## magnesium nickel rhodium silicide Mg2NiRh5Si2 [P4/mbm]
DFT-PBEsol results
shear modulus μ: 58 GPa
tensile modulus: 157 GPa

## scandium palladium hydride Sc5PdH4 [P4/mmm]
DFT-r2SCAN results
shear modulus μ: 46 GPa
tensile modulus: 117 GPa

## Er2Mn3Rh4B6 [R-3m]
DFT-r2SCAN results
shear modulus μ: 82 GPa
tensile modulus: 210 GPa

## ordered Rb0.5K0.5S [P-62m]
r2SCAN+rVV10 results
shear modulus μ: 8 GPa
tensile modulus: 21 GPa

## nickel gallium phosphide Ni5Ga2P [Pbam]
DFT-r2SCAN results
shear modulus μ: 55 GPa
tensile modulus: 148 GPa

## Zr5C4Sb [R-3m]
DFT-r2SCAN results
shear modulus μ: 78 GPa
tensile modulus: 203 GPa

## MoReC [Pna21]
DFT-r2SCAN results
shear modulus μ: 115 GPa
tensile modulus: 310 GPa

## LiMnSi2B12 [Pnma]
DFT-r2SCAN results
shear modulus μ: 137 GPa
tensile modulus: 326 GPa

## Mn2Ni2SbTe [F-43m]
DFT-r2SCAN results
shear modulus μ: 53 GPa
tensile modulus: 136 GPa

## CuAu-I-type MnPd
DFT-r2SCAN results
shear modulus μ: 74 GPa
tensile modulus: 188 GPa

## beryllium cobalt aluminum oxide Be4Co3Al5O16 [Pm]
r2SCAN+U results
shear modulus μ: 165 GPa
tensile modulus: 403 GPa

## Fe3CoAs4 [Pm]
DFT-r2SCAN results
shear modulus μ: 81 GPa
tensile modulus: 189 GPa